the study of a defect in HSE06 (in r2SCAN+rVV10's lattice) gives S vacancy in Li2TiS3 [C2/m] a HSE06 energy separation between the deepest sulfur vacancy level and the nearer band edge of 0.50 eV.